First-principles data

According to HSE06, a neutral Ti vacancy defect (Vac_{Ti}) in Al6TiSc (space group P4/mmm) (64-atom cell, from the pure elements) (remark: doubtful: it includes the strain energy of another functional's geometry) has a defect formation enthalpy ΔH_f of 1.35 eV.
At the r2SCAN+SOC level, the (010) facet of InCu2Au3 (space group Cmmm) (12.9 Å film) shows an E_vac − E_F of 4.61 eV.
At the r²SCAN level, Mn substituting for Ge in stannite Cu2ZnGeSe4 (space group I-42m) (1 in 4) (remark: doubtful: the moment doesn't fit the electron count, so bands are partly filled on this k-mesh) shows a total magnetization of the cell of 3.148 μ_B and a largest single-site spin moment (m_max) of 4.098 μ_B.
According to HSE06, N substituting for B in YB6 (space group Pm-3m) (1 in 48) (remark: doubtful: it includes the strain energy of another functional's geometry) has a ΔE_sub of 2.80 eV.